Within DFT-HSE06, Zn<sub>2</sub>Sn<sub>2</sub>As<sub>3</sub>P (C2) is found to have a calculated band gap of 1.0 eV.
Within DFT-r2SCAN, Ni<sub>7</sub>PtGe<sub>8</sub> (P-1) is found to have a calculated band gap of 0.0 eV.
ordered Mg<sub>0.5</sub>Hg<sub>0.5</sub>O (R-3m) was studied in r2SCANh, where its calculated band gap equals 3.1 eV.
Within DFT-HSE06, RbHoBr<sub>4</sub> (C2/c) (remark: 4f levels left out) is found to have a calculated band gap of 5.3 eV.